According to DFT-r2SCAN, ScGa₂F₉ (P3̄m1, trigonal) (remark: doubtful: the cell and its end members may not have kept one structure) has a ScF₃–GaF₃ mixing energy (Pm3̄m endmembers as reference) of -7.403 meV/atom.